Computed values

With PBEsol on r2SCAN+rVV10 geometries, we obtain for a shorted capacitor of polar (Pca21) Hf0.5Zr0.5O2 (001) between TiN(110) electrodes (8 cation planes thick, ordered alloy, rock-salt TiN strained to fit the film, abrupt single-domain model, polarization counted from cubic fluorite) (remark: the same calculation in HSE06 missed its lab check) a conduction-band offset from the electrode Fermi level (P toward the interface) of 0.50 eV.